Simulation summary

We ran harmonic transition-state theory on rev-vdW-DF2 on the reaction Al(CH3)F2* → AlF2* + CH3* on Mo(321) (remark: this method missed its lab check on barriers) and found that its log10(kf/s⁻¹) at 200 °C is 12.1, its log10(kf/s⁻¹) at 300 °C is 12.2, its log10(kf/s⁻¹) at 400 °C is 12.3, its log10 of the reverse rate constant in s⁻¹ at 300 °C, per site at unit coverages is 6.9 and its log10 of the reactive sticking probability at 300 °C is 0.0.

We ran harmonic transition-state theory on rev-vdW-DF2 on the elementary step CH2C(C)CHO* + * → CH2C(C)CO* + H* on Ru(10-15) (remark: this method missed its lab check on barriers) and found that its log10(kf/s⁻¹) at 200 °C is 8.6, its log10(kf/s⁻¹) at 300 °C is 9.3, its log10(kf/s⁻¹) at 400 °C is 9.9 and its log10 of the reverse rate constant in s⁻¹ at 300 °C, per site at unit coverages is 7.1.

We ran harmonic transition-state theory on r2SCAN+rVV10//rev-vdW-DF2 on RhF* + H* -> Rh* + HF* on rhodium(111) (remark: the same calculation in rev-vdW-DF2 missed its lab check on barriers; the saddle is only one stage's, and another may be higher; DFT didn't follow the whole path; the slab's lower magnetic state isn't used) and found that its 200 °C forward rate constant per site at unit coverages, log10(k/s⁻¹) is 1.5, its 300 °C forward rate constant per site at unit coverages, log10(k/s⁻¹) is 3.5, its 400 °C forward rate constant per site at unit coverages, log10(k/s⁻¹) is 4.9 and its log10 of the reverse rate constant in s⁻¹ at 300 °C, per site at unit coverages is 11.1.